We ran r2SCAN+rVV10 on Hf$_{2}$PdN in R3m and found that its atomic volume is 14.9 Å^3/atom.